Mo(110) surface with a 1/2 ML (2×1) oxygen overlayer in threefold sites, surface Mo atom (bonded to 2 O and 10 Mo, and to C of the adsorbate; 1.0 Å below the adsorbate-free surface's top heavy atom) beside intact adsorbed tricarbonyl(1,3-cyclohexadiene)ruthenium, at a coverage of 0.89/nm² by PBEsol ΔSCF on r2SCAN+rVV10 geometries (remark: its lab check passed, but had no case like this; at best metastable, as a reacted form is lower) => Mo 3d5/2 core-electron binding energy (CEBE) from EF on a scale anchored to one measured line 228.19 eV, ΔEB(Mo 3d5/2) relative to the substrate line 0.29 eV
pristine C54 TiSi₂(001), Mo atom (bonded to 6 F, and to 2 Si of the surface) of intact adsorbed MoF6, at a coverage of 0.64/nm² by r2SCAN ΔSCF on r2SCAN+rVV10 geometries (remark: its lab check passed, but had no case like this; the thin slab distorts; the surface is metastable, as it has a lower form; partly dissociated, with a bond stretched by over 18%; its calibration, in a metal, may not carry over; at best metastable, as a reacted form is lower; a bond of the surface opens; less sure for a transition metal in a compound) => Mo 3d5/2 core-electron binding energy (CEBE) from EF on a scale anchored to one measured line 229.13 eV